Simulation summary

- O adatom on clean Ir(111), at an adsorbate coverage of 0.98 per square nanometre: r2SCAN+rVV10 shortest O_ads–Ir_surf bond distance 2.03 Å